{"formula": "RbGaTe", "sg": "Cmcm", "xc": "HSE06", "calculated band gap [eV]": 0.00}
{"formula": "barium palladium oxide (Ba₅Pd₂O₉)", "sg": "P321", "xc": "r²SCAN", "calculated band gap [eV]": 1.87}